Computed values

rev-vdW-DF2 run on NiCp(NO) adsorbed on Ni-terminated δ-Ni2Si(100) (axes b < a < c) precovered with 22.9 Ni per nm², in-plane cell area 1.05 nm² finished: nitrogen–oxygen bond length in the adsorbate = 1.22 Å